Computed values

Q: What does DFT-HSE06 give for Ta on Hf's site in HfO2 (Pca21) (charge 0, spin 1/2, about C1 symmetry, nucleus: O with 1 Ta at 2.02 Å and 2 Hf at 2.13 to 2.15 Å, 2.02 Å from the atom with the most spin) (remark: the electron may be partly the host's own)?
A: The isotropic part of the ¹⁷O hyperfine tensor is 3.21 MHz, the axial component of the ¹⁷O hyperfine tensor, (A∥ − A_iso)/2 is -3.23 MHz, the ¹⁷O nuclear quadrupole coupling e²Qq/h is 2.57 MHz, the asymmetry parameter of the electric-field-gradient (EFG) tensor is 0.25, the Voronoi atomic spin population ρ is 0.037 electrons and the p-projected spin magnetization within the atom's PAW sphere is 0.003 electrons.

Q: What does DFT-r2SCAN give for Nb on Zr's site next to Sc on Zr's site in monoclinic ZrO2 (P21/c) (charge 0)?
A: The Bader charge on a single O atom at 0.6 Å from the defect centre is -1.19 e, the Bader charge on a single O atom at 2.3 Å from the defect centre is -1.26 e, the Bader charge on a single O atom at 2.4 Å from the defect centre is -1.35 e, the Bader charge on a single O atom at 2.5 Å from the defect centre is -1.24 e, the Bader charge on a single O atom at 2.8 Å from the defect centre is -1.29 e and the q_Bader(O) for one atom 2.9 Å from the defect center (lower of 2 distinct values at this distance) is -1.35 e.

Task: estimate the RPBE on r²SCAN+rVV10 geometries result for isolated Zr atom on substrate-free 1T-PtSe2 single layer with a cross-layer Se vacancy pair on nearest-neighbour top and bottom sites (remark: not checked against measurements; may not be converged; assumes that the spin changes freely; leaving the opening costs more; at its deepest site the atom has taken the place of one Pt, which it pushed off; a lower state that displaces an atom of the sheet isn't counted).
Answer: penetration barrier through the sheet from the most stable site 1.39 eV

Task: estimate the DD-PBE0 on HSE06 geometries result for F substituting for O next to F substituting for O in sinoite (Si2N2O) (charge -1, spin 1/2, about Cs symmetry, nucleus: Si with 3 N at 1.74 to 1.77 Å, 2.94 Å from the atom with the most spin, mean of 2 alike) (remark: this charge is never the stable one; the isotropic part lacks core polarization).
Answer: isotropic part of the ²⁹Si hyperfine tensor -11.3 MHz and silicon-29 dipolar hyperfine coupling constant (A∥ − A_iso)/2 -0.85 MHz

Q: What does PBEsol ΔSCF on r²SCAN+rVV10 geometries give for a Ga atom (in C2H6Ga; bonded to 2 C, and to Si of the surface) of the adsorbed product of the step Si-H* + GaMe3 → Si-GaMe2* + CH4 on Si0.5Ge0.5(100)-(2×1), with one H on each dimer atom (coverage 0.82 per nm²) (remark: its lab check passed, but had no case like this; one random arrangement of the alloy; its calibration, in a metal, may not carry over; the product may have lower forms)?
A: The binding energy Eb of the gallium 2p3/2 level with respect to the vacuum level of the surface without adsorbates (calibrated to one measured line) is 1121.58 eV.

Task: estimate the DFT-PBEsol result for the band of the antisymmetric C-H stretch of CH3 bonded to C (4 modes per cell) at the reacting site after the step Ru(dmbd)(CO)3 → Ru(dmbd)(CO)2* + CO* (dmbd = 2,3-dimethylbutadiene) on clean Mo(110) (lateral cell size 1.1 nm²) (remark: not checked against measurements; the product may have lower forms).
Answer: infrared band strength per cell for out-of-plane polarisation 7.2 km/mol

Q: What does ωB97M-V/SMD//B3LYP-D4 with no outer waters give for [WO2(C2HO4)(C2O4)(H2O)]⁻ dissolved in water (distorted octahedral, singlet, ligand bound by 3 carboxyl O, protonated at carboxyl O; ligand, in any protonation state: oxalate)?
A: The lowest tungsten–carboxyl oxygen Wiberg bond order is 0.37, the max WBI(W–O_carboxyl) is 0.57, the lowest tungsten–oxido Wiberg bond order is 1.70, the largest Wiberg index of the W–oxido bonds is 1.74 and the W–O(water) Wiberg bond order is 0.21.

Task: estimate the DFT-r2SCAN result for S bound to the Si vacancy in Si3 Ti5 (P63/mcm, #193) (sulfur with 9 Ti and 2 Si in its coordination shell).
Answer: S LVM energy (lowest of 3 modes, fixed host) 27 meV, ħω_2 of S in the frozen host (ω1 ≤ ω2 ≤ ω3) 34 meV and highest vibrational mode energy ħω of S (host atoms fixed) 39 meV

Q: What does DD-r²SCAN give for Ge substituting for Zn in zincblende ZnSe (N↑ − N↓ equivalent to 1 μB at q = +1 and 0 μB at q = 0)?
A: The total mass-weighted distortion ΔQ (+1/0) is 2.97 amu^½ Å and the max. atomic displacement, +1/0 is 0.14 Å.

Task: estimate the r²SCAN + Landauer transport result for the N-doped Σ3 (110) twist grain boundary of bcc W (interstitial solute, 2.35×10¹⁴ atoms/cm²) (remark: this method missed its lab check on pure metals' clean boundaries; the functionals differ widely on the added resistance; may not be converged).
Answer: solute-induced increase in specific grain boundary resistance -0.040 fΩ m², RA product 1.47 fΩ m², mean electron reflection probability 54.1 % and specific Landauer conductance (per unit area) 0.3690 ×10¹⁵ S/m²

Q: What does rev-vdW-DF2 give for SiH2I2/IrSi(011) (b < a < c setting, Si-terminated) with 19.1 Ir/nm² preadsorbed (simulation cell of 1.57 nm² in the surface plane) (remark: it may split as it lands)?
A: The shortest interfacial I–Ir bond, adsorbate I to surface Ir is 2.65 Å, the longest I-Si bond length in the adsorbate is 2.52 Å and the intra-adsorbate Si–H bond length is 1.49 Å.

Task: estimate the TASK on r²SCAN geometries result for InAlP2 (P-4m2) with Si replacing 1.56% of the P atoms, i.e. 3.4×10²⁰ Si atoms per cm³ (neutral dopants arranged periodically in an ordered alloy, fixed undoped r2SCAN cell, without spin-orbit interaction) (remark: not checked against measurements).
Answer: hole–dopant scattering potential (rms matrix element × cell volume) for states 0.48 Å⁻¹ apart and 0.17 eV from the band edge 220 eV Å³

Q: What does LAK on r²SCAN geometries give for an O atom (bonded to 1 Ga and 2 Zn; 3.52 Å from the defect) at interstitial H (charge -1; as H on metal; nearest metals Zn at 1.6 Å, Ga at 1.8 Å, Ga at 2.9 Å, Zn at 3.1 Å and Zn at 3.2 Å) in amorphous oxide of Ga and Zn in the atomic ratio 2:1 (remark: such values missed their lab check; a learned potential made the glass; usually not the lowest form at this charge)?
A: The ¹⁷O QCC (C_Q) is 4.10 MHz.

Q: What does RPBE give for Re6/Cu(100) (best structure from the search, no reaction with the substrate) (remark: the same calculation in r2SCAN+rVV10 missed its lab check)?
A: The binding energy per atom relative to isolated adatoms (positive = bound) is 2.36 eV, the adatom detachment energy (one atom, final state an isolated adatom) is 2.48 eV, the ΔE per atom relative to bulk metal is 2.00 eV, the cohesive energy per atom of the adsorbed cluster, including its bonding to the surface, vs. free atoms (positive = bound) is 5.05 eV, the dissociation energy into adsorbed 4-atom and 2-atom clusters is 2.36 eV and the dissociation energy into adsorbed 3-atom and 3-atom clusters is 4.42 eV.

Task: estimate the DFT-r2SCAN result for the F_O defect in amorphous Ga2O3 (averaged over sites) (remark: a learned potential made the glass; not checked against measurements).
Answer: trap depth Ec − Et (+/−) -0.25 eV

Q: What does LAK with a full core hole on r²SCAN geometries give for the O atom (of those within 4 Å) whose 1s level changes most at an O vacancy (charge +2) in amorphous In-Ga-Zn-O (In:Ga:Zn = 1:1:4) (remark: such values missed their lab check; a learned potential made the glass; some sites include a lasting rearrangement of the glass)?
A: The centre of gravity of the oxygen K-edge absorption spectrum over 528–548 eV, with 1 eV broadening and calibration to the measured peak of ZnO, averaged across the 5 sites with 1 In, 1 Ga and 1 Zn as bonded neighbours is 538.41 eV, the O K-edge XAS centroid (528–548 eV, 1 eV broadening, calibrated to the measured ZnO peak, averaged over the 4 O sites bonded to 4 Zn) is 538.46 eV, the ΔE_onset at the O K absorption edge (same atom, with defect minus without), mean over 24 sites is -0.16 eV, the change in onset energy of an atom's O K-edge absorption on introducing the defect, lowest of 24 sites is -1.04 eV, the O K-edge XANES onset shift vs. the same atom without the defect (max of 24 sites) is 0.59 eV and the spread (1 s.d.) of the X-ray absorption onset shift at the oxygen K edge among 24 sites is 0.46 eV.

Q: What does DFT-r2SCAN give for oxygen on the carbon sublattice at the C-core 30° Shockley partial dislocation in C1 Si1 (F-43m, #216) (Burgers vector 1/6⟨112⟩, line along ⟨110⟩, glide plane (111), core structure: glide set, with its core atoms paired along the line, one defect per 12.3 Å of line)?
A: The dNN(O), bulk, q = +2 is 2.00 Å and the net charge on the oxygen atom from Löwdin population analysis, for the bulk defect with total charge +2 is -0.68 e.

Task: estimate the ωB97X-D3(BJ) result for the gas-phase protolysis MoH2Cp2 + (CH3)2NNH2 → MoH(CH3N(CH3)NH)Cp2 + H2.
Answer: bond length r(Mo–H) (reactant 1, reacting bond) 1.67 Å, Mayer bond order (MBO) of the reactive Mo–H bond in the first reactant 0.84, Mo Hirshfeld charge (first reactant) 0.35 e, internuclear distance of the reacting H–N bond in the second reactant 1.01 Å and Mayer bond order of the second reactant's reacting hydrogen–nitrogen bond 0.99

Task: estimate the DFT-HSE06 result for Al substituting for Hf next to C substituting for O in ordered Hf0.5Zr0.5O2 (Pc, #7) (polar orthorhombic phase, Hf and Zr in alternate (001) planes, charge 0, spin 1/2, on the O site with 2 Hf and 1 Zr at a mean 2.11 Å, about C1 symmetry, nucleus: O with 1 C at 1.47 Å, 1 Hf at 2.11 Å and 2 Zr at 2.25 to 2.78 Å, 1.47 Å from the atom with the most spin).
Answer: p-projected spin magnetization within the atom's PAW sphere 0.039 electrons

Task: estimate the r²SCAN ΔSCF on r²SCAN+rVV10 geometries result for a C atom (in C6H18N3Si; bonded to 3 H and N; C-N 1.48 Å; one of 5 alike) of reacted SiH(NMe2)3 (split into C6H18N3Si (on Ir) and H (on Ir)) on clean Ir(111) (adsorption density 0.98 nm⁻²) (remark: not checked against measurements; other products may be lower).
Answer: ΔBE(C 1s) vs. C bonded to 3 H and N in SiH(NMe2)3(g) (adsorbate-free surface work function added) -0.12 eV

Task: estimate the rev-vdW-DF2 result for RuCl2(CO)3 on Ru(0001) with 10.1 preadsorbed O atoms per nm² (simulation cell of 1.59 nm² in the surface plane) (remark: this method missed its lab check on clean surfaces).
Answer: adsorption energy, with more negative values meaning stronger binding -2.53 eV

Q: What does HSE06 on r²SCAN geometries give for an In atom (neighbours O at 2.13, 2.17, 2.17 and 2.18 Å; nearest metal Zn at 3.10 Å; 2.05 Å from the defect) with the most spin in its sphere at an O vacancy holding one H (charge 0; as H on metal; the missing O was bonded to 2 In and 1 Zn; nearest metals In at 2.1 Å, In at 2.2 Å, Zn at 2.8 Å, In at 3.5 Å and Zn at 3.7 Å) in amorphous oxide of In and Zn in the atomic ratio 2:1 (remark: a learned potential made the glass; it may ionize in a larger cell; this form is never the stable one in HSE06)?
A: The s contribution to the local spin moment in the PAW sphere is 0.182 electrons, the p-projected spin density integrated over the atomic PAW sphere is 0.088 electrons and the local d spin magnetization in the PAW sphere is 0.004 electrons.

Q: What does B3LYP-D4/C-PCM give for the second intermediate in the aqueous cleavage of the Si-N bond of SiF3-N(CH3)2 (a cluster model of SiCN) by H3PO4 (3 further explicit waters, etchant at 1 mol/L, associative path; at this point: adduct)?
A: The Si(central)–N(leaving) bond length is 1.962 Å.

Q: What does r²SCAN with spin–orbit coupling + Boltzmann transport with a constant mean free path give for Ge1 Lu1 Pd1 (Imm2, #44) (r2SCAN cell and atomic positions, with b > c > a) (remark: the same calculation in r2SCAN missed its lab check; so anisotropic that a polycrystal's value can lie far from the mean)?
A: The ordinary low-field Hall coefficient RH for B ∥ a at 295 K (negative for electrons) is 2.21 ×10⁻¹⁰ m³/C, the ordinary Hall coefficient R0 at 295 K in a weak field parallel to b (negative for electron-like carriers) is 6.28 ×10⁻¹⁰ m³/C, the initial slope dρ_H/dB of the ordinary Hall resistivity at 295 K for B ∥ c (negative if electron-like) is 4.63 ×10⁻¹⁰ m³/C and the directionally averaged low-field Hall coefficient R0 at T = 295 K is 4.38 ×10⁻¹⁰ m³/C.